Within r²SCAN-L, substitutional Ag on the Cu site in TaNb4Cu4Si4 (I4/m) (1 in 8) (remark: doubtful: it includes the strain energy of another functional's geometry) is found to have a substitution energy E_sub of 1.1 eV.
Neutral antisite Cu on the Rh sublattice in Rh4Cu5 (I4/mmm) (27-atom cell, Rh-rich) was studied in MS1 (remark: doubtful: it includes the strain energy of another functional's geometry), where its formation enthalpy equals -0.2 eV.